Computed values

Compound	Case	Theory	Remark	IAO partial charge on C in the ground state [e]
SiO2 on the polar faces of 4H-SiC	added C atom (bonded to 1 C at 1.25 Å and 2 Si at 1.87 to 1.95 Å; 5.3 Å into the 4H-SiC from the interface at the C face (000-1) of 4H-SiC) at interstitial C (charge +2; 5.3 Å into the 4H-SiC from the interface at the C face (000-1) of 4H-SiC) in a stack	HSE06 hybrid DFT	one small model of the interface	-0.28